crystal	space group	system	theory	work function [eV]	expt.
Fe6CoRh5	Immm	(132) surface	r²SCAN	4.8	-
TaRhCu	Imm2	(110) surface	r²SCAN	5.0	-
Co6Si2B	P-62m	(10-10) surface	r²SCAN	4.8	-
CaFe2Ge2	C2/m	(310) surface	r²SCAN	4.0	-
hexagonal CrAs	No. 194	(11-24) surface plane	r²SCAN	4.6	-
CeMnFeB6	Pbam	(231) surface	r²SCAN	3.8	-
cubic TaC	-	(100) surface plane	r²SCAN	3.6	TaC (Fm-3m): work function 3.8 eV
orthorhombic TaMnAl	No. 74	(010) surface plane	r²SCAN	4.0	-
SrCaAu2As2	P-3m1	(01-12) surface	r2SCAN+rVV10	3.6	-
BaTaO3	Pm-3m	(110) surface	GGA-PBEsol	3.2	-
trigonal FeCoAl3	No. 156	(11-20) surface plane	r²SCAN	4.5	-
MnCoGa2	P4/mmm	(102) surface	r²SCAN	4.7	-
tetragonal FeCoAl2	No. 123	(102) surface plane	r²SCAN	4.6	-
cubic Nb6NiCu	No. 200	(210) surface plane	r²SCAN	4.1	-
cubic Co2FeSi	No. 225	(211) surface plane	r2SCAN+rVV10	4.4	-
monoclinic Ti2Mo2C3	No. 12	(101) surface plane	r²SCAN	4.1	-
ScHg2Sn	P4/mmm	(110) surface	r2SCAN+rVV10	4.2	-
Mn2GeC	P63/mmc	(10-10) surface	r²SCAN	4.3	-
Ni2In-type MnNiGe	-	(10-12) surface plane	r²SCAN	4.3	-
tetragonal Ti3W5Ir2	No. 123	(105) surface plane	r²SCAN	4.7	-
orthorhombic InGaGe2Te	No. 74	(112) surface plane	r2SCAN+rVV10	4.7	-
orthorhombic Pd9Pb	No. 65	(110) surface plane	r²SCAN	4.7	-
orthorhombic Mg2Ni2H	No. 64	(001) surface plane, no spin	r²SCAN	4.0	-
triclinic YPd4Au7	No. 2	(2-11) surface plane	r²SCAN	4.7	-